wurtzite AlN in P63mc, Os on Al's site, charge -1, spin 1, about C3v symmetry, nucleus: Al with 4 N at 1.88 to 1.90 Å, 5.42 Å from the atom with the most spin, mean of 3 alike by PBEsol on HSE06 geometries → quadrupole coupling eQVzz/h of ²⁷Al 2.07 MHz, net spin on the atom (in its Voronoi cell) 0.002 electrons